First-principles data

Q: What does DFT (r2SCAN) give for polar orthorhombic (Pca21) ZrO2 with Cr on 12.5% of the cation sites and compensating vacancies on 3.12% of the O sites (stress-free, one quasi-random Zr28Cr4O62 cell, single domain, axis 1 the long one and 3 along the polarization as counted from fluorite) (remark: not checked against measurements)?
A: The stiffness matrix element C44 is 71 GPa, the stiffness matrix element C55 is 63 GPa and the stiffness matrix element C66 is 91 GPa.